First-principles data

With r2SCAN+rVV10, we obtain for an isolated slab with 5 metal-atom layers built from bulk ferroelectric Pca21 HfO2 in the (111) orientation ([001] polar axis, 1 N per 45 Å² cell replacing O on the positive side, each paired with one H⁺ added to the negative side) (remark: not checked against measurements) an interlayer relaxation between cation layers 1 and 2 relative to the bulk (numbered from the positive polar surface) of -1.4 %, an interlayer relaxation between cation layers 2 and 3 relative to the bulk (numbered from the positive polar surface) of 0.2 %, an interlayer relaxation between cation layers 3 and 4 relative to the bulk (numbered from the positive polar surface) of 0.1 % and an interlayer relaxation between cation layers 4 and 5 relative to the bulk (numbered from the positive polar surface) of -0.4 %. With r2SCAN+rVV10, we obtain for a free-standing (101) slab of tetragonal (P42/nmc) Hf0.5Zr0.5O2 with 5 cation layers ((hkl) in the 3.6 × 3.6 × 5.2 Å cell setting, Hf/Zr ordered in alternate planes, in-plane ε_xx = ε_yy = -1.5%, no adsorbates) (remark: this method missed its lab check) an interlayer relaxation between cation layers 1 and 2 relative to the bulk (numbered from the positive polar surface) of -3.1 %, an interlayer relaxation between cation layers 2 and 3 relative to the bulk (numbered from the positive polar surface) of -1.2 %, an interlayer relaxation between cation layers 3 and 4 relative to the bulk (numbered from the positive polar surface) of -1.2 % and an interlayer relaxation between cation layers 4 and 5 relative to the bulk (numbered from the positive polar surface) of -2.9 %. Calculations on a substrate-free ZrO2 film 6 cation layers thick, cut parallel to the (110) plane of the monoclinic P21/c crystal (nothing adsorbed on either face) with r2SCAN+rVV10 (remark: this method missed its lab check) yield a percentage change from bulk in the separation of cation layers 1 and 2 (labelled from the surface inwards, mean of upper and lower faces) of -17.6 %, a percentage change from bulk in the separation of cation layers 2 and 3 (labelled from the surface inwards, mean of upper and lower faces) of 8.7 % and a percentage change from bulk in the separation of cation layers 3 and 4 (labelled from the surface inwards, mean of upper and lower faces) of -8.9 %.